Simulation summary

a Ge dangling bond backed by two Si and one Ge near the interface of SiO<sub>2</sub> on relaxed Si<sub>0.5</sub>Ge<sub>0.5</sub>(001) (0.9 Å into the Si0.5Ge0.5 from interface 1, total charge 0, reaction: Ge-H + H′2 → Ge-H′ + HH′) was studied in r²SCAN+rVV10 (remark: one path at one site in one model; the same calculation in HSE06 missed its lab check), where its reaction energy equals 0.00 eV. Within PBEsol on HSE06 geometries, Be on Al's site next to C on N's site in wurtzite AlN [P63mc] (charge +1, spin 1/2, about Cs symmetry, nucleus: Al with 3 N at 1.85 to 1.91 Å and 1 C at 2.23 Å, 2.23 Å from the atom with the most spin, mean of 2 alike) (remark: this charge is never the stable one) is found to have a ²⁷Al quadrupolar coupling constant of 11.6 MHz and a spin-up minus spin-down electron count in the atom's Voronoi cell of 0.059 electrons. Platinum diffusion via vacancies in Ta<sub>2</sub>C [P-3m1, No. 164] (substitutional on the Ta site, paired with V_Ta) was studied in RPBE on r²SCAN geometries (remark: the same calculation in r2SCAN missed its lab check), where its activation energy for diffusion with a frozen-in vacancy concentration equals 1.90 eV. Within r2SCAN, a native oxygen interstitial paired with a titanium atom occupying a zirconium lattice site in m-ZrO<sub>2</sub> (charge +2, atom: Ti with 8 O at 1.92 to 2.24 Å, part of the defect) is found to have a ground-state q<sub>Bader</sub>(Ti) of 2.30 e.